C40 VSi₂, (0001) slab, 10.6 Å thick | DFT (PBEsol) | net magnetization 0.19 μB/atom
Fe2AlB2 (Cmmm), (100) surface, 4.3 Å film | DFT (PBEsol) | net magnetization 0.49 μB/atom
FeB, (010) slab, around 7 angstroms thick, outermost iron swapped out for manganese | DFT (PBE) (remark: doubtful) | net magnetization 0.79 μB/atom
FeCoB (Ima2), (010) slab, 10.1 Å thick | DFT (PBE) | net magnetization 1.11 μB/atom